The (110) face of zircon-type ScVO4 (9.6 Å thick layer) was studied in HSE06 hybrid DFT, where its mean distance to the nearest neighbour equals 1.760 Å, its distance between the film's outermost nuclei equals 9.095 Å and its shortest distance between two atoms equals 1.677 Å.

Within r2SCAN meta-GGA, the (110) face of BaHg2 (#74) (6.5 Å thick layer) is found to have a mean distance to the nearest neighbour of 3.203 Å, a distance between the film's outermost nuclei of 5.747 Å and a shortest distance between two atoms of 3.050 Å.

The (100) surface of ZrCuSi2 (P4/nmm) (5.5 Å film) was studied in DFT (PBEsol), where its mean distance to the nearest neighbour equals 2.476 Å, its distance between the film's outermost nuclei equals 3.721 Å and its shortest distance between two atoms equals 2.314 Å.

Within r2SCAN meta-GGA, the (100) surface of SrRuSb2 (P4/nmm) (4.4 Å film) is found to have a mean distance to the nearest neighbour of 2.749 Å, a distance between the film's outermost nuclei of 3.837 Å and a shortest distance between two atoms of 2.497 Å.

The (010) surface of ScTi2N3 (Immm) (8.6 Å film) was studied in r2SCAN meta-GGA, where its mean distance to the nearest neighbour equals 2.079 Å, its distance between the film's outermost nuclei equals 6.536 Å and its shortest distance between two atoms equals 1.972 Å.

Within r2SCAN meta-GGA, the (100) surface of Pd5Zn2Si (Pbam) (8.1 Å film) is found to have a mean distance to the nearest neighbour of 2.458 Å, a distance between the film's outermost nuclei of 7.001 Å and a shortest distance between two atoms of 2.344 Å.

Within r2SCAN meta-GGA, the (100) face of RuRh4Pt4 (#139) (16.3 Å thick layer) is found to have a mean distance to the nearest neighbour of 2.634 Å, a distance between the film's outermost nuclei of 14.84 Å and a shortest distance between two atoms of 2.558 Å.

Within r2SCAN meta-GGA, the (110) face of Co8Si (#139) (15.6 Å thick layer) is found to have a mean distance to the nearest neighbour of 2.448 Å, a distance between the film's outermost nuclei of 13.94 Å and a shortest distance between two atoms of 2.439 Å.